Simulation summary

We ran r2SCAN on HSE06 geometries on Mo replacing Ga (Mo_Ga) in α-gallium nitride (charge +2, spin 1/2, about Cs symmetry, nucleus: Ga with 4 N at 1.92 to 2.03 Å, 3.27 Å from the atom with the most spin) and found that its ⁶⁹Ga nuclear quadrupole coupling eQV_zz/h is 30.9 MHz and its net spin within the atom's Voronoi cell is 0.002 electrons.